First-principles data

crystal; symmetry; case; method; remark; result
the reaction SiBr2I2* → SiBrI2* + Br* on Si-terminated tetragonal MoSi2(112); -; -; harmonic transition-state theory on rev-vdW-DF2; "this method missed its lab check on barriers; the barrier may be far too high, as the path may not begin at the reactant's lowest pose; the saddle is mainly another motion than the bond's breaking"; "log10 of the backward rate constant in s⁻¹ (300 °C, per site at unit coverages) -3.2; log10 of the reaction probability per collision from the gas (300 °C) -0.6"
single Y atom on suspended h-BN monolayer with a tetravacancy centred on one N whose 6 edge atoms are substituted by O; -; -; r2SCAN+rVV10; "not checked against measurements; leaving the opening costs more"; barrier to pass through the sheet from where it lands 0.21 eV
α-cristobalite SiO2(101) with a single-silanol density of 4.9 × 10^14 cm⁻²; -; "etch step (*NH)3SiF + HCl(g) → (*NH)2SiClF + *NH2 (HCl breaking the Si-N back bond; NH in place of three of the site's O neighbours), 1.63 nm² cell"; r2SCAN+rVV10; -; "length of the new Si-Cl bond in the product 2.08 Å; length of the new N-H bond in the product 1.01 Å"
NH* dissociation into H* and N* on Ir(111) with 5.8 preadsorbed NH per nm²; -; 1.03 nm² cell; rev-vdW-DF2; "this method missed its lab check on clean surfaces' barriers; the layer rearranges into a higher form than its reference, and a lower one may exist"; "activation barrier from the adsorbed reactant 0.96 eV; reverse activation barrier from the separately adsorbed products 0.96 eV; energy of the transition state less that on the clean surface, both relative to the gas 0.65 eV"
P21/c-phase Hf0.5Zr0.5O2 with 3.12% of cation sites Y, 3.12% of cation sites Sc and 1.56% of O sites vacant to compensate charge; -; stress-free, one quasi-random Hf15Zr15YScO63 cell; r2SCAN+rVV10; -; "effective coordination number of Sc 5.9; mean bond length of Sc 2.111 Å; effective coordination number of O 3.4; mean bond length of O 2.135 Å"
one Sb atom filling a single Sc vacancy 0.2 Å beneath the Al/Sc-terminated (111) facet of Al3Sc; -; Sb relaxes off the site; r2SCAN+rVV10 on rescaled rev-vdW-DF2 geometries; the same calculation in rev-vdW-DF2 missed its lab check on pure metals; "substitution energy (Sb taken from gaseous SbH3 minus 3/2 H2, Sc returned to solid Sc) 0.25 eV; segregation energy (from the like site 4.9 Å deep, negative if this site is favored) -2.51 eV"
the gas-phase dissociative electron attachment e⁻ + SiCpCl2 → SiCpCl⁻ (rearranged) + Cl; -; -; CCSD(T)//ωB97X-D3(BJ); not checked against measurements; thermochemical threshold energy at 0 K 2.00 eV
In-Ga-Zn oxide (amorphous, 2:1:1 metal atomic ratio); -; "Zn atom (neighbours O at 1.89, 1.93, 2.03, 2.13 and 2.34 Å; nearest metal Ga at 2.86 Å; 4.34 Å from the defect) at interstitial H (charge 0; as H on metal; nearest metals Ga at 1.9 Å, Zn at 2.6 Å, Ga at 2.7 Å, Ga at 2.8 Å and In at 2.9 Å)"; DFT (r2SCAN); "a learned potential made the glass; this form is never the stable one in HSE06"; "net s spin on the atom (in its PAW sphere) -0.001 electrons; net p spin on the atom (in its PAW sphere) 0.000 electrons; net d spin on the atom (in its PAW sphere) 0.006 electrons"
the gas-phase dissociative ionization e⁻ + Y(iPr-fmd)2 → Y(iPr-fmd)⁺ + iPr-fmd + 2 e⁻; -; iPr-fmd: N,N'-diisopropylformamidinato; B2GP-PLYP-D3(BJ)//ωB97X-D3(BJ); not checked against measurements; thermochemical threshold energy at 0 K 9.81 eV
monoclinic HfO2; No. 14; F_O–N_O pair, charge +1, spin 1/2, on the O site with 3 Hf at a mean 2.08 Å and the O site with 3 Hf at a mean 2.08 Å, about C1 symmetry, nucleus: F with 3 Hf at 2.17 to 2.28 Å and 1 O at 2.48 Å, part of the defect, 2.76 Å from the atom with the most spin; hybrid DFT (HSE06); this charge is never the stable one; "net spin on the atom (in its Voronoi cell) 0.007 electrons; net p spin on the atom (in its PAW sphere) 0.004 electrons"
indium and niobium co-doped o-HfO2 (Pbcn), dopant contents 12.5% In and 12.5% Nb of cation sites; -; stress-free, one quasi-random Hf24In4Nb4O64 cell; r2SCAN+rVV10; -; "effective coordination number of In 5.8; mean bond length of In 2.148 Å; effective coordination number of Hf 5.8; mean bond length of Hf 2.078 Å; effective coordination number of Nb 5.5; mean bond length of Nb 1.977 Å"
gaseous IrH3; -; name: iridium trihydride; ωB97M-V without VV10//ωB97X-D3(BJ); not checked against measurements; mean static electronic polarizability 5.72 Å³
bare RuAl(110) surface; -; "surface Ru atom (bonded to 6 Al and 4 Ru, and to Cl of the adsorbate; level with the adsorbate-free surface's top heavy atom; one of 2 alike) beside intact adsorbed MoO2Cl2, coverage 1.00 per nm²"; PBEsol ΔSCF on r2SCAN+rVV10 geometries; "its lab check passed, but had no case like this; partly dissociated, with a bond stretched by over 18%; at best metastable, as a reacted form is lower"; core-level Ru 3d5/2 binding-energy shift (relative to the substrate's own line) -0.08 eV
reactant complex of the gas-phase abstraction Ru(EtCp)2 + CH3 → Ru(cyclo[C(CH2CH2)CHCHCHCH])(EtCp) + CH4; -; doublet; r2SCAN-D4//ωB97X-D3(BJ); not checked against measurements; enthalpy at 298 K relative to the separated reactants -2.8 kJ/mol
Ru(0001), with a quarter layer of O in hcp hollows (2×2); -; "N atom (in C6H18N3Sn; bonded to 2 C and Sn; N-C 1.45 Å, N-Sn 2.06 Å) of reacted Sn(NMe2)4 (split into C6H18N3Sn (on Ru) and C2H6N (on Ru)), coverage 0.99 per nm²"; PBEsol ΔSCF on r2SCAN+rVV10 geometries; "not checked against measurements; other products may be lower"; core-level N 1s binding-energy shift (relative to N bonded to 2 C and Sn in gaseous Sn(NMe2)4, after adding the adsorbate-free surface's work function) -0.45 eV
aqueous conversion of [La(OH)4(H2O)]⁻ (distorted trigonal bipyramidal, singlet) to [La(OH)4]⁻ (tetrahedral, singlet); -; balanced by liquid water; ωB97M-V/SMD//B3LYP-D4 with no outer waters; not checked against measurements; standard Gibbs energy change at 25 °C 1.1 kJ/mol